antipolar Pbca-ZrO2 with 12.5% of the host cations replaced by europium and 3.12% of the oxygen sites left vacant to compensate, stress-free, Zr28Eu4O62 SQS supercell, one configuration / r²SCAN+rVV10 (remark: not checked against measurements; a more distorted form of the stress-free polar phase is lower) / energy relative to the polar o-phase (Pca2_1) -17.6 meV per formula unit
amorphous In-Zn-O with In:Zn = 1:5, O atom (bonded to 4 Zn; 3.03 Å from the defect) at an O vacancy with one H 3.5 Å away (charge -1; as H on metal; the missing O was bonded to 1 In and 3 Zn; the metals nearest to the vacant site are In at 1.6 Å, Zn at 1.9 Å, Zn at 2.6 Å, Zn at 2.6 Å and Zn at 3.0 Å) / r²SCAN (remark: not checked against measurements; a learned potential made the glass; metals trap two of the electrons, and in HSE06 such forms are almost never as stable as charge +1; includes a lasting rearrangement of the glass; without the cell's charged background, about 0.2 eV higher per unit of positive charge; with the core hole its sign may differ) / initial-state O 1s core-level binding energy shift relative to the O average in the defect-free film 0.22 eV / initial-state chemical shift of the O 1s XPS binding energy from the same atom's defect-free value 0.37 eV
SiO2/Si0.5Ge0.5(001) interface with the Si0.5Ge0.5 strained to Si, Si dangling bond (backed by two Si and one Ge, a centre of the Pb family) near the interface, 0.9 Å into the Si0.5Ge0.5 from interface 1, total charge 0, reaction: Si-F + H2O → Si-OH + HF / HISS + transition-state theory with a kT/h prefactor (remark: one path at one site in one model; the reactants have a lower arrangement; not checked against measurements) / order of magnitude, log10(k/s⁻¹), of the forward rate with zero-point vibrational energy correction at 125 °C 2.1 / order of magnitude, log10(k/s⁻¹), of the forward rate with zero-point vibrational energy correction at 400 °C 6.7
hydrogen interstitial (H_i) in the vicinity of the Al2O3–4H-SiC(0001) interface, Al2O3/4H-SiC interface 2 (C face, (000-1)), 5.1 Å into the 4H-SiC, bonded to 1 C and 1 Si for q = +1, to 3 Si for q = -1 / r²SCAN (remark: one site in one model; the same calculation in HSE06 missed its lab check) / (+1/-1) charge transition level above the VBM of 4H-SiC 1.35 eV